{"compound": "Zr2TaC3(001) surface", "space_group": "I4/mmm", "system": "film thickness 20.6 Å", "method": "PBE", "WF [eV]": 3.4}
{"compound": "IrCoAl2(110) surface", "space_group": "Fm-3m", "system": "film thickness 6.2 Å", "method": "PBEsol", "WF [eV]": 5.0}
{"compound": "CrSi2-type tantalum digermanide(0001) surface", "system": "film thickness 11.2 Å", "method": "r²SCAN+rVV10", "WF [eV]": 4.4}
{"compound": "Ti2NiSn(100) surface", "space_group": "Ama2", "system": "film thickness 9.1 Å", "method": "PW91", "WF [eV]": 3.9}